DFT results

compound & space group & functional & result \\
\hline
GaSnBrCl₄ & C2/m & r2SCAN + spin-orbit coupling & spin splitting ΔE_VB 0.00 meV; linear spin-splitting coefficient for holes 0.00 eV Å; spin-orbit-induced spin splitting in the conduction band 0.00 meV; spin-splitting parameter α of the conduction band 0.00 eV Å \\
SrPd2O4 & I41/a & r²SCAN & Pd 4d electron count per atom (filled states) 8.2; Pd 4d-band center vs. E_F (occupied states) -3.04 eV; O 2p electron count per atom (filled states) 4.9; O 2p-band center vs. E_F (occupied states) -3.07 eV \\
AgCuSnTe₃ & P2₁/m & r2SCAN+rVV10 & Ag 4d contribution to N(E_F) in states per eV per Ag atom 0.13; Cu 3d contribution to N(E_F) in states per eV per Cu atom 0.21; Sn 5s contribution to N(E_F) in states per eV per Sn atom 0.19; Sn 5p contribution to N(E_F) in states per eV per Sn atom 0.24; Te 5s contribution to N(E_F) in states per eV per Te atom 0.018; Te 5p contribution to N(E_F) in states per eV per Te atom 0.61 \\
Li₂Nd₂Si₃ & Cmcm & r²SCAN & ⟨V_Bader⟩(Li) 3.5 Å3; ⟨V_Bader⟩(Nd) 21.6 Å3; ⟨V_Bader⟩(Si) 29.8 Å3 \\